cubic FeSi(100) on a monoclinic B₄C(010) substrate by r²SCAN+rVV10 with HSE06 band edges → ΔEv (film relative to the substrate) 0.89 eV, ΔEc (film relative to the substrate) -1.44 eV
rhombohedral GeSb₂Te₄(0001) on a tetragonal Bi₂O₂Se(103) substrate by r²SCAN+rVV10 with HSE06 band edges → ΔEv (film relative to the substrate) 0.74 eV
tetragonal AlInAs₂(100) [zincblende (110)] on a tetragonal FeGa₃(001) substrate by r²SCAN+rVV10 with HSE06 band edges → ΔEv (film relative to the substrate) -0.38 eV, ΔEc (film relative to the substrate) 0.10 eV
olivine-type BeAl₂O₄(100) on an emplectite BiCuS₂(001) substrate by r²SCAN+rVV10 with HSE06 band edges → ΔEv (film relative to the substrate) -1.23 eV, ΔEc (film relative to the substrate) 5.98 eV
rhombohedral TlSbTe₂(10-14) on a cubic GaSb(110) substrate by r²SCAN+rVV10 with HSE06 band edges → ΔEv (film relative to the substrate) -0.05 eV
F-43m InAs(110) on P-4m2 InGaAs2(100) [zincblende (110)], fit 3 by HSE06 (remark: this method missed its lab check) → ΔEv (film relative to the substrate) -0.04 eV, ΔEc (film relative to the substrate) -0.34 eV
rhombohedral LaAlO₃(11-20) on a trigonal Te(10-10) substrate by r²SCAN+rVV10 with HSE06 band edges → ΔEv (film relative to the substrate) -2.70 eV, ΔEc (film relative to the substrate) 2.13 eV
Pnma LaAsTe(100) on P63mc CuI(10-10) by r²SCAN+rVV10 with HSE06 band edges → ΔEv (film relative to the substrate) 1.34 eV, ΔEc (film relative to the substrate) -0.80 eV
tetragonal InGaP₂(100) [zincblende (110)] on a monoclinic BaTi₂O₅(10-1) substrate by r²SCAN+rVV10 with HSE06 band edges → ΔEv (film relative to the substrate) 2.43 eV, ΔEc (film relative to the substrate) 0.64 eV
chalcopyrite-type ZnSnSb₂(110) on a cubic La₂Hf₂O₇(110) substrate by r²SCAN+rVV10 with HSE06 band edges → ΔEv (film relative to the substrate) 3.21 eV, ΔEc (film relative to the substrate) -2.33 eV
cubic Mg₂Ge(110) on a monoclinic Cu₂GeS₃(010) substrate by r²SCAN+rVV10 with HSE06 band edges → ΔEv (film relative to the substrate) 0.70 eV, ΔEc (film relative to the substrate) -0.11 eV
P-4m2 AlInP2(100) [zincblende (110)] on I-42d AgInS2(110) by r²SCAN+rVV10 with HSE06 band edges (remark: not checked against measurements) → ΔEv (film relative to the substrate) 0.36 eV, ΔEc (film relative to the substrate) 1.10 eV
B3 AlSb(110) on a cubic InAs(110) substrate, coincidence cell 2 by r²SCAN+rVV10 with HSE06 band edges (remark: this method missed its lab check) → ΔEv (film relative to the substrate) 0.18 eV, ΔEc (film relative to the substrate) 1.45 eV; vs experiment: the interface of AlSb with InAs: valence band offset = 0.18 eV (AlSb's edge is the higher, (001) face), conduction band offset = 1.36 eV (in size, 298 K)
monoclinic Ta₂O₅(100) on a trigonal CaCd₂Sb₂(0001) substrate by r²SCAN+rVV10 with HSE06 band edges → ΔEv (film relative to the substrate) -4.72 eV, ΔEc (film relative to the substrate) -0.62 eV
hexagonal BN(0001) on an orthorhombic PtO₂(010) substrate by r²SCAN+rVV10 with HSE06 band edges → ΔEv (film relative to the substrate) 0.35 eV, ΔEc (film relative to the substrate) 3.75 eV
tetragonal CdZnTe₂(100) [zincblende (110)] on a monoclinic Cu₂GeSe₃(010) substrate by r²SCAN+rVV10 with HSE06 band edges → ΔEv (film relative to the substrate) -0.60 eV, ΔEc (film relative to the substrate) 0.45 eV
orthorhombic LaYO₃(100) on a cubic BaZrO₃(110) substrate by r²SCAN+rVV10 with HSE06 band edges → ΔEv (film relative to the substrate) 0.07 eV, ΔEc (film relative to the substrate) 1.75 eV
cubic GaAs(100) on a tetragonal Ga₂AsP(001) [zincblende (100)] substrate, coincidence cell 4 by r²SCAN+rVV10 with HSE06 band edges (remark: not checked against measurements) → ΔEv (film relative to the substrate) 0.19 eV, ΔEc (film relative to the substrate) -0.26 eV
cubic ZnS(110) on a tetragonal ZnSiAs₂(110) substrate by r²SCAN+rVV10 with HSE06 band edges (remark: not checked against measurements) → ΔEv (film relative to the substrate) -1.54 eV, ΔEc (film relative to the substrate) 0.17 eV
Fdd2 Ag2O3(010) on I41/a CaMoO4(001) by r²SCAN+rVV10 with HSE06 band edges → ΔEv (film relative to the substrate) 1.45 eV, ΔEc (film relative to the substrate) -1.66 eV
tetragonal Zr₃GeO₈(001) on a monoclinic InTaO₄(010) substrate by r²SCAN+rVV10 with HSE06 band edges → ΔEv (film relative to the substrate) 0.15 eV, ΔEc (film relative to the substrate) 0.50 eV
orthorhombic Y₃GaO₆(110) on an orthorhombic perovskite CaMnO₃(001) substrate by r²SCAN+rVV10 with HSE06 band edges → ΔEv (film relative to the substrate) -0.15 eV, ΔEc (film relative to the substrate) 3.38 eV
cubic AlP(110) on an orthorhombic BaSiN₂(010) substrate by r²SCAN+rVV10 with HSE06 band edges → ΔEv (film relative to the substrate) -1.35 eV, ΔEc (film relative to the substrate) -3.22 eV
C2/m Al2O3(100) on Pmmm KAuO2(010) by r²SCAN+rVV10 with HSE06 band edges → ΔEv (film relative to the substrate) -3.34 eV, ΔEc (film relative to the substrate) 0.40 eV